Calculated properties

We ran r²SCAN+rVV10 on Sr8Sb4SeS(001) (I-4) (remark: may be polar) and found that its surface energy σ is 0.72 J/m^2. We ran r2SCAN on the (101) surface of SrCuSF (P4/nmm) and found that its surface energy σ is 0.65 J/m^2.